First-principles data

ordered InTe0.5S2.5 [P-3m1] was studied in r2SCAN+rVV10, where its atomic volume equals 27.9 Å3/atom.

Ru3Ge2 [I4/mmm] was studied in r2SCAN meta-GGA, where its formation energy equals -0.07 eV/atom.

Within r2SCAN+U, Cu3MgO4 [Pmm2] is found to have a formation energy of -1.33 eV/atom.

YFeSiH [P4/nmm] was studied in r2SCAN meta-GGA, where its computed band gap Eg equals 0.00 eV.

Within r2SCAN meta-GGA, Lu3SnB [Pm-3m] is found to have an atomic volume of 22.9 Å3/atom.

In3P2 [Cm] was studied in r2SCAN+rVV10, where its magnetization M equals 0.00 μB per atom.

Within r2SCAN+rVV10, CdAlGeAs3 [Pc] is found to have a formation energy of -0.28 eV/atom.

Within r2SCAN meta-GGA, MgAl2TiO6 [R3] is found to have a formation energy of -3.23 eV/atom.

Within r2SCANh, ThVO4 [I4_1/amd] is found to have a largest site-resolved magnetic moment of 0.72 Bohr magnetons, a spontaneous magnetization of 0.00 T and an energy gain of the FM state over the most stable alternative spin configuration of -4 meV per magnetic atom.

Within r2SCAN meta-GGA, the (131) surface of MnCoAl [Cmcm] is found to have a surface energy γ of 2.02 J/m^2.

Within r2SCAN meta-GGA, Sr2MoOS3 [P-1] is found to have an atomic volume of 22.4 Å3/atom.

The (101) surface of Nb5B2N2 [Cmmm] was studied in r2SCAN meta-GGA, where its vacuum work function equals 3.56 eV.

Within r2SCAN+rVV10, PtSnO [P21] is found to have a formation energy of -1.13 eV/atom.

Within r2SCAN+U fit to orders, Monte Carlo, TaV3O8 [C2] is found to have a TC (energy-mapping method) of 143 K.

Within r2SCAN meta-GGA, ZnGa2SnO6 [P6_3mc] (treated as non-magnetic) is found to have an atomic volume of 11.2 Å3/atom.

Na2MnN2 [Ibam] was studied in DFT (PBEsol), where its calculated density equals 3.40 g/cm3, its signed distance to the hull of all other phases (positive above) equals -10 meV/atom and its DOS at the Fermi level equals 0.29 per eV per atom.